DFT results

ScIn2Y3Al6N12 (P31m) by DFT-PBE → electron effective mass 0.26 m0